Simulation summary

crystal & symmetry & theory & modulus of rigidity (G) [GPa] & elastic modulus (E) [GPa] \\
\hline
Mn6O6TeF6 & R-3 & r²SCAN & 37 & 99 \\
ReFe4 & I4/mmm & r²SCAN & 104 & 268 \\
NiIn2Te4 & P-3m1 & r2SCAN+rVV10 & 16 & 40 \\
As$_2$BaFeZn & P4/nmm & r²SCAN & 32 & 80 \\
Al$_2$O$_5$Zr & Pbam & r²SCAN & 124 & 311 \\
Co$_2$Ge$_2$Mg & I4/mmm & r²SCAN & 42 & 112 \\
O$_7$Te$_3$Tl$_2$ & P$\bar{1}$ & r2SCAN+rVV10 & 18 & 44 \\
C$_2$CrN$_2$Sc$_3$ & P6$_3$/mmc & r²SCAN & 147 & 355 \\
Mn3Si6O16 & P-1 & r2SCAN+U+rVV10 & 29 & 77 \\
LaMnN$_2$ & Pmmn & r²SCAN & 93 & 235 \\
Fe$_4$Mo$_3$O$_{15}$ & P3 & r2SCAN+U & 17 & 45 \\
Mn$_3$Pd$_5$ & Cmmm & r²SCAN & 63 & 166 \\
Cu$_7$LuO$_{12}$ & Im$\bar{3}$ & r²SCAN & 98 & 255 \\
CuP2O6 & C2/c & r²SCAN & 32 & 81 \\
HfO$_3$V & Pnma & r2SCAN+U & 72 & 185 \\
Ba$_3$O$_7$V$_2$ & I4/mmm & r²SCAN & 63 & 163 \\
CrO$_4$Pb & P2$_1$/c & r2SCAN+rVV10 & 19 & 49 \\
CrNd$_3$SbTb$_3$Te & P$\bar{6}$ & GGA-PBEsol & 31 & 78 \\
BiSZr$_2$ & R$\bar{3}$m & r²SCAN & 49 & 127 \\
RhPdZn2 & Fm-3m & r²SCAN & 77 & 203 \\
Mn$_3$N$_5$Ti$_5$ & P4/mmm & r²SCAN & 141 & 339 \\
NiO$_6$P$_2$ & C2/c & r2SCAN+U & 47 & 118 \\
Co$_2$Mo$_2$O$_{13}$Te$_2$ & P1 & r2SCAN+U+rVV10 & 21 & 53 \\
Bi$_3$O$_{32}$V$_{16}$ & P1 & r2SCAN+U & 64 & 169 \\
TiTaO4 & I41/a & r2SCAN+U & 106 & 275 \\
NiPt$_2$V & I4/mmm & r²SCAN & 125 & 319 \\
InNi$_6$Pd$_8$ & Fmmm & r²SCAN & 60 & 163 \\
spinel CdIn$_2$S$_4$ & - & r²SCAN & 24 & 66 \\
MnRuSi2 & P21 & r²SCAN & 105 & 265 \\
S$_3$SnTl$_4$ & Cc & r2SCAN+rVV10 & 8.8 & 23.3 \\
Cd$_4$Fe$_6$Te$_{13}$ & I$\bar{4}$3m & r²SCAN & 7 & 21 \\
Al$_2$Se$_4$Zn & P$\bar{4}$2c & r²SCAN & 9 & 23 \\